Ga2PN in C2/m, no. 12
functional: MS2
remark: doubtful: it includes the strain energy of another functional's geometry
mixing enthalpy with respect to R-3m GaP and R-3m GaN: -23.38 meV/atom